DFT results

[transition-state theory on RPBE with r²SCAN+rVV10's prefactor] one Nb adatom at the A step of Os(0001), the step with a square microfacet (remark: the same calculation in r2SCAN+rVV10 missed its lab check on barriers; the prefactor is assumed, and may be tenfold off): step-down rate per path via exchange with a step-edge atom at 25 °C = 0.012 s⁻¹, step-down rate per path via exchange with a step-edge atom at 100 °C = 9.4 s⁻¹, step-down rate per path via exchange with a step-edge atom at 250 °C = 19000 s⁻¹, step-down rate per path via exchange with a step-edge atom at 400 °C = 1.2e+06 s⁻¹
[transition-state theory on r²SCAN+rVV10] individual In adatom at the Ag(111) B-step with triangular microfacets (remark: this method missed its lab check on barriers; the prefactor is assumed, and may be tenfold off): step-down rate per path via exchange with a step-edge atom at 25 °C = 3.7e+10 s⁻¹